First-principles data

Q: What does rev-vdW-DF2 give for an atomically thin sheet of CdAlCl4 (space group P-1, triclinic) (thickness of 2 layers) (remark: doubtful)?
A: The hole mass (harmonic mean over directions) is 3.995 m_e.